Calculated properties

## amorphous InGaZnO4 of low density (5.53 g/cm³), Zn atom (bonded to 4 O; 2.44 Å from the defect) at interstitial H (charge +1; as a hydroxyl; nearest metals Zn at 2.4 Å, Zn at 2.5 Å, Zn at 2.7 Å, In at 3.1 Å and Ga at 3.4 Å)
HSE06 on r²SCAN geometries results
remark: such values missed their lab check; a learned potential made the glass; includes a lasting rearrangement of the glass
quadrupole coupling C_Q of ⁶⁷Zn: -44.3 MHz